Compound & Space group & System & Method & Remark & Result \\
\hline
Ni3Si & Pm-3m & Au on Si's site, rich limits set by the pure elements or spontaneous vacancies, ignoring other compounds & optB86b-vdW on r2SCAN geometries & not checked against measurements & heat of solution of bulk gold at the Ni-rich limit 1.13 eV; heat of solution of bulk gold at the Si-rich limit 2.94 eV \\
interstitially incorporated B in amorphous MoN & - & largest interstitial voids as initial sites, relaxed, arithmetic mean over sites & RPBE on r2SCAN geometries & not checked against measurements; a learned potential made the glass; an estimate, as the glass settled further at some sites & E$_{sol}$ (ref. bulk B) -0.18 eV \\
an extra Mn atom in organosilicate glass (SiCOH) with CH2 as a quarter of its bridges & - & charge +2, Fermi level at mid-gap, mean over cells' lowest sites & r2SCAN+rVV10 on r2SCAN geometries & not checked against measurements; the glass is a bond-switching model & E$_{sol}$ (ref. bulk Mn) 3.12 eV; solution energy referenced to the isolated Mn atom -0.34 eV \\
interstitially incorporated Co in amorphous ZrSiO$_4$ & - & q = 0, ensemble mean over amorphous models, lowest-energy site in each & HSE06 on r2SCAN geometries & not checked against measurements; a learned potential made the glass; charge or spin leaves the guest in some cells & solution energy referenced to the isolated Co atom -1.49 eV \\